formula, case, theory, remark, quadrupole interaction constant C_Q of the ⁷¹Ga nucleus [MHz]
amorphous InGaZnO4 of low density (5.53 g/cm³), "Ga atom (bonded to 4 O; 3.57 Å from the defect) at an O vacancy holding two H (charge +2; as one H on metal and a hydroxyl; the missing O was bonded to 2 In and 2 Zn; nearest metals In at 1.9 Å, In at 2.1 Å, Zn at 2.4 Å, Zn at 3.1 Å and Ga at 3.6 Å)", LAK on r2SCAN geometries, such values missed their lab check; a learned potential made the glass, 13.5